SiIOCH(CH2N(CH3)2)(CH3)* on NiSi2(111) (Si-terminated) by rev-vdW-DF2 => O–Si bond length in the adsorbate 1.67 angstrom, Si–I bond length in the adsorbate 2.66 angstrom
the gas-phase dissociation WO(NMe2)2 → WO(NMe2) + NMe2 by r²SCAN-D4//ωB97X-D3(BJ) (remark: not checked against measurements) => bond cleavage energy at 0 K 3.98 eV
dehydrated amorphous SiO2 with 1.4 free OH groups per nm² and strained, exposed Si atoms, reaction O-H* + GeH4 → O-GeH3* + H2, 1.45 nm² cell by HSE06-D3(BJ)//r²SCAN+rVV10 (remark: not checked against measurements; one patch of a glass that a learned potential made; the slab has a lower form) => E(adsorbed products) − E(separated reactants) -0.37 eV, overall reaction energy, separated reactants to separated products -0.32 eV, energy of desorption of the volatile product 0.05 eV
Lu3SnC in Pm-3m, r2SCAN structure by r²SCAN + spin-orbit coupling + Boltzmann transport with a constant mean free path (remark: not checked against measurements) => relative resistivity change in a transverse magnetic field (orbital effect, averaged over three axes, B times mean free path of 100 T nm) 0.41 %, relative resistivity change in a transverse magnetic field (orbital effect, averaged over three axes, B times mean free path of 1000 T nm) 16 %, orbital magnetoresistance with field parallel to current (average of three axes, B times mean free path = 100 T nm) 0.058 %, orbital magnetoresistance with field parallel to current (average of three axes, B times mean free path = 1000 T nm) 2.1 %
low-density a-InGaZnO4 (ρ = 4.75 g/cm³), O atom (bonded to 1 In, 1 Ga and 1 Zn; 3.33 Å from the defect) at an O vacancy (charge +2; the missing O was bonded to 2 In and 1 Ga; nearest metals Ga at 2.0 Å, In at 2.4 Å, Zn at 2.8 Å, Ga at 2.8 Å and In at 2.8 Å) by LAK on r²SCAN geometries (remark: such values missed their lab check; a learned potential made the glass; includes a lasting rearrangement of the glass) => oxygen-17 quadrupolar coupling C_Q 4.24 MHz
amorphous Si3N4 functionalized with fluorine at 4.3 atoms/nm² and NH at 4.3 groups/nm², full inhibitor layer of butanethiol (bound by BuSH → C4H9S* + H*, opening a bond of the surface), 1.16 nm² cell, 1.7 molecules per nm² by r²SCAN+rVV10 (remark: one patch of a glass that a learned potential made; sensitive to the site; the slab has a lower form; this layer may not form) => energy of the highest occupied electronic state of the slab with respect to the vacuum level -5.64 eV, vacuum-referenced conduction band minimum (CBM) of the slab -1.24 eV
gaseous PdOBr⁺, triplet, cation of: bromooxopalladium by PBE0-D3(BJ)//ωB97X-D3(BJ) (remark: a ground state's spin is unsure) => quintet-state electronic energy with respect to the triplet state 0.14 eV
wurtzite AlN alloyed with Mg and Ta at 4.17% and 2.08% of the cation sites, respectively, stress-free, one quasi-random Al45Mg2TaN48 cell by r²SCAN => open-circuit longitudinal sound velocity along the c axis 10.51 km s⁻¹
parallel bilayer of SnSe2 on GaSe with its upper layer shifted 5/12 of the cell's long diagonal from AbbA AbC stacking, sites lettered from the bottom, anions in capitals, strained to a common lattice, AbbA BcA is at 1/3 by r²SCAN+rVV10 (remark: not checked against measurements) => stacking energy relative to AbbA BcA 8.60 meV per unit cell, interlayer spacing d (between the facing atomic planes) 3.304 angstrom, electrostatic potential of the top vacuum region relative to the bottom one -55.3 mV
clean Si(001)-(2×1) surface, band of the P-H stretch of PH2 bonded to Ge (one mode per cell) at the reacting site after the step PH3(g) → PH2* + H* (at the two atoms of one dimer (bare Ge and bare Ge)), 2.4 nm² cell by r²SCAN+rVV10 (remark: the product may have lower forms) => harm. freq. 2339 cm^-1, anharmonic frequency (Morse estimate) 2245 cm^-1, harmonic frequency ω of the deuterated analog (D for H) 1679 cm^-1
B- and P-doped silica glass with B:P:Si = 3:2:14 (simulated as Si28B6P4O75), reaction Si-O + H2O → Si-OH + H-O of one molecule with one Si-O bond, at one 1.62 Å bond picked for a low transition state, with the attacked Si bonded to 4 O, and the leaving O to 2 Si at an angle of 144° to the bond, with the molecule beside it, before it reacts by r²SCAN+rVV10 (remark: the glass is a bond-switching model) => net atomic charge on the attacked Si (Bader) 3.27 e, Bader charge on the leaving O atom -1.63 e, QTAIM charge of the molecule's O atom -1.26 e, net Bader charge on the transferring H 0.60 e
an N vacancy near the interface of Si4O5N2 on Si(001), 0.6 Å into the Si from interface 1, at a site bonded to 3 Si by HISS (remark: one site in one model; the carrier is trapped on other atoms nearby; the same calculation in HSE06 missed its lab check) => effective correlation energy U_eff at charge state 0 0.50 eV
loss of one H atom from adsorbed HCHO to the Co(0001) surface, leaving HCO* and H* by rev-vdW-DF2 (remark: this method missed its lab check) => barrier height from the adsorbed reactant to the transition state 0.19 eV, saddle-point energy with respect to the gaseous reactant -0.92 eV
unsupported 2-cation-layer HfO2 (101) slab cleaved from the tetragonal P42/nmc phase, indexed on a 3.6 × 3.6 × 5.2 Å cell, bare by r²SCAN+rVV10 (remark: not checked against measurements; the k-mesh can miss a band edge) => E_vac − E_VBM averaged over both surfaces 7.17 eV, average electron affinity (EA) of the top and bottom surfaces 2.20 eV, calculated E_g (counting any surface states) 4.97 eV
loss of one O atom from adsorbed HCO to the Rh(211) surface, leaving CH* and O* by rev-vdW-DF2 (remark: this method missed its lab check) => barrier height from the adsorbed reactant to the transition state 0.69 eV
zinc-blende ZnSe, Ge-for-Zn substitution (Ge_Zn) by HSE (remark: a charge may not be stable; the host's gap may be too narrow) => (+1/+2) double donor level above the valence band 1.10 eV, (+1/+2) double donor level below the conduction band 1.32 eV, (0/+1) donor level above the valence band 1.31 eV, (0/+1) donor level below the conduction band 1.11 eV
OH-terminated amorphous TiO2 (4.1 OH nm⁻²), MoCl5 adsorbed on a full inhibitor layer of ethanol (bound by EtOH + OH* → C2H5O* + H2O; 4.1 per nm²), less one molecule per cell,, 1.46 nm² cell, gas at 10 Pa by transition-state theory on HSE06-D3(BJ)//r²SCAN+rVV10 (remark: not checked against measurements; one patch of a glass that a learned potential made; with estimated vibrations) => common logarithm of the fraction of sites occupied by the intact molecule at equilibrium at 400 °C, disregarding reactions -3.4
OH-terminated amorphous Al2O3 (7.2 OH nm⁻²), reaction Si3H8 → SiH(SiH3)2* + H*, 1.11 nm² cell by rev-vdW-DF2//r²SCAN+rVV10 (remark: r2SCAN+rVV10 missed its lab check on barriers; a higher saddle may lie on the way; one patch of a glass that a learned potential made; the slab has a lower form) => transition-state level, with the zero of energy at the separated reactants 0.71 eV
gaseous TiCl2(NH2)2⁺, doublet, cation of: diamidodichlorotitanium by ωB97X-D3(BJ) => minimum Hirshfeld-partitioned net spin population of an NH₂ ligand 0.30, max. Hirshfeld spin on one NH2 ligand 0.80
ZnMe2 adsorbed on bare RuAl(110), coverage 1.00 per nm², intact by vdW-DF2 (remark: at best metastable, as a reacted form is lower in r2SCAN+rVV10) => shortest adsorbate–surface Zn–Ru distance 2.66 angstrom
defect complex of an oxygen vacancy and an added nitrogen atom near the a-Al2O3/a-InGaZnO4 heterointerface, 5.1 Å into the amorphous Al2O3 from interface 2 by HISS (remark: one site in one model; includes a wider rearrangement of the stack; a lower structure may be missing; an unsure charge correction; not checked against measurements) => detachment energy of nitrogen as a free atom when the Fermi level lies at the valence band edge of amorphous InGaZnO4 5.99 eV, energy gain on capture of a free N atom (positive if bound), Fermi level at the centre of the a-InGaZnO4 gap 2.44 eV
gaseous HfI⁻, triplet, anion of: hafnium monoiodide by B2GP-PLYP-D3(BJ)//ωB97X-D3(BJ) (remark: the singlet is spin-contaminated, so the true gap is probably about twice this) => singlet–triplet electronic energy gap (E_S − E_T) 0.20 eV
monoclinic Hf0.5Zr0.5O2, space group P21/c, doped with barium (3.12% of cation sites) and containing 1.56% compensating oxygen vacancies, clamped to the polar phase's (001) plane at -3% biaxial strain, in its own lowest orientation, one quasi-random Zr16Hf15BaO63 cell by LDA (remark: not checked against measurements) => short lattice constant of the pseudocubic cell 4.849 angstrom, b_pc (a_pc ≤ b_pc ≤ c_pc) 5.061 angstrom, longest edge of the pseudocubic cell 5.357 angstrom
the gas-phase dissociation ZnMe(SH) → ZnMe + SH by PBE0-D3(BJ)//ωB97X-D3(BJ) (remark: not checked against measurements) => bond cleavage energy at 0 K 3.65 eV